Calculated properties

Ni_2 cluster on the clean TaC(100) surface, lowest-energy 2D structure, lying flat | r²SCAN+rVV10 | shortest Ni-Ni distance within the cluster 2.32 Å | shortest distance to a surface C atom 1.79 Å | net Bader charge on the cluster -0.32 e | net Hirshfeld spin moment on the cluster 0.0 μB | adhesion energy against the free cluster frozen in this shape (positive if bound) 5.96 eV
aminated monoclinic HfO2(001) with 3.8 bridging NH2 and 3.8 bridging OH per nm², band of the symmetric Hf-N stretch of NH bonded to two Hf and Mo (mixed with the antisymmetric Hf-O stretch of O bonded to two Hf and Mo; one mode per cell) at the reacting site after the step N-H* + MoO2Cl2 → N-MoO2Cl* + HCl, 1.1 nm² per periodic cell | rev-vdW-DF2 (remark: such values missed their lab check in r2SCAN+rVV10; the product may have lower forms; less sure, as it couples to atoms that were held) | harmonic wavenumber 488 cm-1
HF-mediated In–O bond scission in [In(OH)3–OSi(OH)3]⁻ (In silicate cluster model) in water, 3 additional explicit H₂O, etchant at 1 mol L⁻¹, path starting with binding of the new group at the metal center | ωB97M-V/C-PCM//B3LYP-D4 (remark: this method missed its lab check; the change with temperature is unreliable; the metal has fewer neighbors than in many solids, so may react far more easily than its film; the metal may hold too few waters; ωB97M-V's barriers on metals are below measured ones; forms with a further bridge, which can be much lower, were left out) | log10 of the Eyring rate per bond in s⁻¹ (80 °C, 1 mol/L of etchant) 9.0
ZrHfO4 (P21, no. 4), substitutional lead on the zirconium site (PbZr), ordered alloy | DD-RSH-CAM (remark: this charge state isn't settled) | distance from the Pb atom to its nearest neighbour, O (charge +2) 2.05 Å | displacement of the Pb atom from the lattice site (charge +2) 0.15 Å | distance from the Pb atom to its nearest neighbour, O (charge 0) 2.07 Å | displacement of the Pb atom from the lattice site (charge 0) 0.05 Å | distance from the Pb atom to its nearest neighbour, O (charge -2) 2.25 Å | displacement of the Pb atom from the lattice site (charge -2) 0.12 Å
amorphous indium gallium zinc oxide with an atomic ratio of In:Ga:Zn = 3:1:2, O atom (neighbours Ga at 1.85 Å (which has 3 O), Zn at 1.95 Å (4 O), In at 2.08 Å (5 O); 3.04 Å from the defect) at an O vacancy with one H 2.2 Å away (charge 0; as H on metal; the missing O was bonded to 2 In and 1 Ga; the metals nearest to the vacant site are Ga at 1.7 Å, In at 2.0 Å, In at 2.4 Å, Ga at 3.4 Å and Zn at 3.5 Å) | DFT (r2SCAN) (remark: a learned potential made the glass; this form is never the stable one in HSE06) | net s spin on the atom (in its PAW sphere) 0.006 electrons | net p spin on the atom (in its PAW sphere) 0.042 electrons
amorphous In-Ga-Zn oxide (In:Ga:Zn = 1:2:1), O atom (bonded to 1 In, 1 Ga and 1 Zn; 2.28 Å from the defect) at an O vacancy with one H 3.9 Å away (charge -1; as H on metal; the missing O was bonded to 2 Ga and 1 Zn; the metals nearest to the vacant site are Ga at 1.3 Å, Ga at 2.1 Å, In at 2.1 Å, Ga at 3.3 Å and Ga at 3.4 Å) | HSE06 on r²SCAN geometries (remark: such values missed their lab check; a learned potential made the glass; metals trap two of the electrons, and in HSE06 such forms are almost never as stable as charge +1) | quadrupole coupling C_Q of ¹⁷O 6.61 MHz
hydrogen-terminated Si0.5Ge0.5 (100) in the 2×1 reconstruction with singly capped dimer atoms, recoil ejection of H from the surface, PKA: outermost H, H-Ge bonds to the surface: 1, polar angle 25° from the outward normal, random unblocked azimuth, 1.22 nm² cell, 0 K | RPBE on r²SCAN geometries (remark: not checked against measurements) | frozen-atom removal energy (to take neutral H far away with every atom frozen) 2.96 eV
amorphous InGaZnO4 with 6.9 OH/nm², loss peak (mostly the antisymmetric deformation of CH3 bonded to N; the higher in wavenumber of 2 such) in the infrared difference spectrum (after less before, reacting groups only, field normal to the surface, 20 cm-1 line width) of the step O-H* + O-SiMe2(NMe2)* → (O)2SiMe2* + HNMe2 (earlier: SiMe2(NMe2)2 binds at O-H and loses NMe2 as HNMe2), 1.2 nm² per periodic cell | r²SCAN+rVV10 (remark: not checked against measurements; one small patch, and a learned potential made the glass; the product may have lower forms) | infrared intensity lost (per cell, as that of one line of the same height) 1.7 km/mol
amorphous indium gallium zinc oxide with an atomic ratio of In:Ga:Zn = 1:3:2, metal with a share of the trapped electrons at interstitial H (charge -1; with two electrons trapped on metals) | HSE06 on r²SCAN geometries (remark: such values missed their lab check, which had only other elements; a learned potential made the glass; some sites may ionize in a larger cell; some sites include a lasting rearrangement of the glass; most sites are probably less stable than at charge +1) | size of the quadrupole coupling C_Q of ¹¹⁵In (mean over 27 sites where that is In) 332 MHz | size of the quadrupole coupling C_Q of ¹¹⁵In (lowest of 27 sites where that is In) 121 MHz | size of the quadrupole coupling C_Q of ¹¹⁵In (highest of 27 sites where that is In) 539 MHz | scatter (1σ) of the size of the quadrupole coupling C_Q of ¹¹⁵In (over 27 sites where that is In) 109 MHz | size of the quadrupole coupling C_Q of ¹¹⁵In (mean over the 7 sites where it's bonded to 3 O) 330 MHz | size of the quadrupole coupling C_Q of ¹¹⁵In (mean over the 13 sites where it's bonded to 4 O) 326 MHz
a 3-atom Mn cluster on Ru(0001), with a full layer of H in fcc hollows, lowest form found, unreacted with the surface | r²SCAN+rVV10 (remark: this method missed its lab check; rests on an intact structure that is metastable against reacting with the surface) | binding energy per atom against isolated adatoms (positive if bound) 0.31 eV | energy to detach one atom as an isolated adatom 0.69 eV | binding energy per atom against free atoms (positive if bound) 2.93 eV
an extra Ga atom in amorphous Ti42Si8N50, relaxed from the largest voids, mean over sites | DFT (r2SCAN) (remark: this method missed its lab check; a learned potential made the glass; the glass settled further at some sites; other atoms move most in some hops; single hops understate the barrier to diffusion) | barrier of the easiest single hop 2.02 eV | solution energy at the easiest hop's saddle (against bulk Ga) 2.50 eV
bare α-quartz SiO2(0001), closed by siloxane bridges, reaction SiH2(NEt2)2 → SiH2(NEt2)* + NEt2* (dissociative adsorption), 1.44 nm² cell | r²SCAN+rVV10 (remark: not checked against measurements; another bond may react more easily; may be largely strain) | reaction energy (from the separated reactants to the product) 3.10 eV
gas-phase protolysis ScCp2Cl + CH3OH → Sc(CH3O)CpCl + CpH | transition-state theory with Eckart tunneling on r²SCAN-D4//ωB97X-D3(BJ) (remark: the same calculation in ωB97M-V missed its lab check on rates) | log10 of the rate constant in cm³ molecule⁻¹ s⁻¹ (100 °C, high-pressure limit) -16.2 | log10 of the rate constant in cm³ molecule⁻¹ s⁻¹ (200 °C, high-pressure limit) -15.9 | log10 of the rate constant in cm³ molecule⁻¹ s⁻¹ (300 °C, high-pressure limit) -15.7 | log10 of the rate constant in cm³ molecule⁻¹ s⁻¹ (400 °C, high-pressure limit) -15.6
gas-phase reaction ZrH3Cl + H2 → ZrH4 + HCl | collision-limit rate theory on CCSD(T)//ωB97X-D3(BJ) (remark: the same calculation in ωB97M-V missed its lab check on rates; no saddle was found, and the real rate may be far lower) | log10 of an upper bound on the rate constant in cm³ molecule⁻¹ s⁻¹ (100 °C, high-pressure limit) -39.3 | log10 of an upper bound on the rate constant in cm³ molecule⁻¹ s⁻¹ (200 °C, high-pressure limit) -32.8 | log10 of an upper bound on the rate constant in cm³ molecule⁻¹ s⁻¹ (300 °C, high-pressure limit) -28.7 | log10 of an upper bound on the rate constant in cm³ molecule⁻¹ s⁻¹ (400 °C, high-pressure limit) -25.7
dimerized Ge(100) (2×1) with a monolayer of H, one on each dimer atom, surface Ge atom (bonded to 3 Ge, and to Al of the adsorbate; 0.1 Å above the adsorbate-free surface's top heavy atom) beside the adsorbed product of the step Ge-H* + AlMe2(OiPr) → Ge-AlMe(OiPr)* + CH4, surface concentration Γ = 0.78 nm⁻² | PBEsol ΔSCF on r²SCAN+rVV10 geometries (remark: its lab check passed, but had no case like this; a 3p hole stands in for the 3d one; the product may have lower forms) | core-level Ge 3d5/2 binding energy (from the vacuum level of the adsorbate-free surface, calibrated to one measured line) 33.51 eV | core-level Ge 3d5/2 binding-energy shift (relative to the substrate's own line) -0.20 eV
dimerized Si(100) (2×1) with a single Br chemisorbed on every dimer atom, one impact of a neutral 25 eV Cl atom, incident along the surface normal, on a trajectory passing 0.93 Å from the Br atom 2.1 Å above the top and 0.70 Å from the Si atom at the top, substrate at 0 K, depth measured down from the topmost host atom, negative above it | r²SCAN molecular dynamics (remark: one trajectory, not a mean) | kinetic energy of the slab (at 0.8 fs) 0.00 eV | kinetic energy of the slab (at 6.1 fs) 0.00 eV | kinetic energy of the slab (at 11.5 fs) 0.00 eV | kinetic energy of the slab (at 16.9 fs) 0.01 eV | kinetic energy of the slab (at 22.7 fs) 0.63 eV | kinetic energy of the slab (at 25.8 fs) 3.33 eV
otherwise clean GaAs(001)-c(4×4)α, reaction PH3(g) + Cl* → PH2* + HCl(g) (exchange with a surface group; the molecule's H atom bonds to the surface group's Cl atom, and the rest of the molecule stays on the surface) at a surface Ga atom, a neighbouring As bears H, the dimer is the middle one of its block, 1.28 nm² cell | rev-vdW-DF2//r²SCAN+rVV10 (remark: not checked against measurements) | adsorption energy before reaction (negative if bound) -0.69 eV | reaction energy (from the separated reactants to the separated products) 0.60 eV | reaction energy (from the separated reactants to the adsorbed products, before desorption) 0.72 eV
monoclinic ZrO2, hafnium–titanium complex (HfZr–TiZr), charge -2, spin 1, about C1 symmetry, nucleus: Ti with 7 O at 2.15 to 2.34 Å, part of the defect and with the most spin | hybrid DFT (HSE06) | net spin on the atom (in its Voronoi cell) 1.587 electrons | net s spin on the atom (in its PAW sphere) 0.008 electrons | net p spin on the atom (in its PAW sphere) 0.011 electrons | net d spin on the atom (in its PAW sphere) 1.487 electrons
AlN (P63mc, no. 186), ordered alloy with Sb substituting for 1 of 8 N atoms, WZ structure, P3m1 Al8N7Sb cell, charge state q = 0, (10-10)[-12-10] shear loading, other σij = 0 | DFT (r2SCAN) | strain energy (at 19.2% shear strain) 98.9 meV/atom | strain energy (at 20.1% shear strain) 105.1 meV/atom
Mo2C (Pbcn, no. 60), Au impurity, chemical potentials bounded by the elemental phases or spontaneous vacancy formation, competing compounds not considered | RPBE on r²SCAN geometries (remark: not checked against measurements) | equilibrium activation energy of diffusion as an interstitial, from its most stable site (Mo-rich) 4.58 eV | equilibrium activation energy of diffusion as an interstitial, from its most stable site (C-rich) 4.86 eV
a shorted capacitor of polar (Pca21) Hf0.5Zr0.5O2 (001) on Ti-ended TiN(111) and under Ta(110), 8 cation planes thick, ordered alloy, rock-salt TiN and bcc Ta strained to fit the film, abrupt single-domain model, polarization counted from cubic fluorite, polarized away from the top interface, at the interface that the polarization points away from | r²SCAN+rVV10 (remark: not checked against measurements; the film became distorted at an interface) | distance from the film's outermost cations to the electrode's first plane 2.84 Å | buckling of the electrode's first plane 0.23 Å | Bader charge of the nearer half of the electrode 4.69 e/nm² | mean Bader charge of the film's outermost O -1.36 e | greatest height of the film's O beyond its outermost cations 1.60 Å
amorphous indium gallium zinc oxide with an atomic ratio of In:Ga:Zn = 5:1:6, H on metal at an O vacancy holding two H (charge +2) | HSE06 on r²SCAN geometries (remark: such values missed their lab check, which had only other elements; a learned potential made the glass; some sites include a lasting rearrangement of the glass) | size of the quadrupole coupling C_Q of ²H (mean over 7 sites) 0.064 MHz | size of the quadrupole coupling C_Q of ²H (lowest of 7 sites) 0.042 MHz | size of the quadrupole coupling C_Q of ²H (highest of 7 sites) 0.088 MHz | scatter (1σ) of the size of the quadrupole coupling C_Q of ²H (over 7 sites) 0.015 MHz
ZrSiO4 (I41/amd), Fe migration by the interstitial mechanism, path: the lowest for long-range travel along one line, charge +3 | DFT-PBEsol (remark: the supercell may bias an open shell's anisotropy; not checked against measurements) | lowest principal value of the saddle's elastic dipole less the ground state's orientation average (positive if it expands the crystal) -1.8 eV | middle principal value of the saddle's elastic dipole less the ground state's orientation average (positive if it expands the crystal) 1.1 eV | highest principal value of the saddle's elastic dipole less the ground state's orientation average (positive if it expands the crystal) 3.3 eV
CoSi2 (Fm-3m, no. 225), vacancy-mediated gallium diffusion, on the Si sublattice, in a pair with one Si vacancy | DFT (r2SCAN) (remark: this method missed its lab check; a structure wasn't relaxed in its final electronic state; a saddle isn't fully relaxed; an upper bound) | activation energy of diffusion at a fixed vacancy concentration 1.52 eV